Simulation summary

crystal, case, theory, remark, net growth per cycle of aluminum at a deposition temperature of 100 °C [atoms/nm²], net growth per cycle of cobalt at a deposition temperature of 100 °C [atoms/nm²]
"thermal ALD of CoAl on Al/Co-terminated CoAl(110) from CoCl2, then AlH3(N(CH3)3)", "doses: 10 Pa for 2 s then 100 Pa for 10 s, with 5 s purges", a mean-field microkinetic model on r2SCAN+rVV10//rev-vdW-DF2 (worse than guessing on published processes), "this model missed its lab check; growth from the precursor alone may be false; the slab's lower magnetic state isn't used; growth, off the film's composition, with solid C favoured; the co-reactant alone keeps depositing its own metal", 0.038, 11